Bi2ScAlO6 [R3], 2 + 2 superlattice by RPBE (remark: doubtful: it includes the strain energy of another functional's geometry) → E_form -2.0 eV/atom